TaW₃Se₆Te₂ (space group Pm, No. 6)
functional: PBE+D3(BJ)
mean bond length between the Ta site and its 6 nearest neighbours: 2.605 Å

Na₂TaO₃ (space group C2/m, No. 12)
functional: r²SCAN
mean bond length between the Ta site and its 6 nearest neighbours: 2.103 Å

Sr2InTaN4 (space group C2/m)
functional: PBE
mean bond length between the Ta site and its 6 nearest neighbours: 2.184 Å

HfTa₃C₄ (space group C2/m, No. 12)
functional: r²SCAN
mean bond length between the Ta site and its 6 nearest neighbours: 2.243 Å

TaPtS2Se2 (space group C2/m)
functional: rVV10
mean bond length between the Ta site and its 6 nearest neighbours: 2.578 Å

HfTaO₄ (space group P2₁/c, No. 14)
functional: PBE
mean bond length between the Ta site and its 6 nearest neighbours: 2.051 Å

Ca₄PTaS₈ (space group C2/m, No. 12)
functional: PBE
mean bond length between the Ta site and its 6 nearest neighbours: 2.422 Å

HfTaV₂S₈ (space group P2/m, No. 10)
functional: LDA
mean bond length between the Ta site and its 6 nearest neighbours: 2.418 Å

NbTaO₄ (space group Cm, No. 8)
functional: PBE+D3(BJ)
mean bond length between the Ta site and its 6 nearest neighbours: 2.067 Å

Li₅TaO₅ (space group C2/m, No. 12)
functional: PBEsol
mean bond length between the Ta site and its 6 nearest neighbours: 1.987 Å

TaTi₂VO₈ (space group Cm, No. 8)
functional: r²SCAN
mean bond length between the Ta site and its 6 nearest neighbours: 1.991 Å

B-Ta2O5 (space group C2/c)
functional: PBE
mean bond length between the Ta site and its 6 nearest neighbours: 2.018 Å

Ta₄Se₅S₃ (space group Cm, No. 8)
functional: r2SCAN+D3(BJ)
mean bond length between the Ta site and its 6 nearest neighbours: 2.547 Å

TaPtSe₂Te₂ (space group Pm, No. 6)
functional: PBE+D3(BJ)
mean bond length between the Ta site and its 6 nearest neighbours: 2.699 Å

TaPO₅ (space group C2/c, No. 15)
functional: r²SCAN
mean bond length between the Ta site and its 6 nearest neighbours: 1.974 Å